Within r²SCAN+rVV10, P2Se3 [#15] (no spin) is found to have a cell volume per atom of 26.7 Å³ per atom.
Within r²SCAN+U, MgVO2 [C2/m] is found to have a spin-spiral stabilization energy relative to the most stable collinear configuration of 10.3 meV per magnetic atom, a turn angle per unit length of the magnetic spiral of 432 ° per nm, a real-space periodicity of the spiral magnetic order of 8 Å and a deviation from collinearity of the nearest mutually rotated spins in the spin spiral of 65 deg.
Within r²SCAN, Ni10Co7Fe6Si7O40 [Cm] is found to have a net magnetic moment μ of 0.59 Bohr magnetons per atom.
Within r²SCAN, Li2AuF6 [#136] is found to have a density ρ of 5.20 g/cm^3 and an E_coh per atom of 3.34 eV/atom.
Within r²SCAN+rVV10, LiZn2ScS4 [#164] is found to have a shear modulus of 32 GPa and a modulus of elasticity of 82 GPa.
Ga2GeSb [#8] was studied in r²SCAN+rVV10, where its cell volume per atom equals 24.8 Å³ per atom.
Within r²SCAN, Cs3MgInSn3 [#31] is found to have a density ρ of 4.01 g/cm^3, a decomposition energy ΔE_d (compound minus competing phases) of 37 meV/atom and an E_coh per atom of 2.31 eV/atom.
Within r²SCAN, a (01-12)-oriented surface of KFeO2 [#146] (remark: may be polar) is found to have a surface energy per unit area of 0.63 J/m².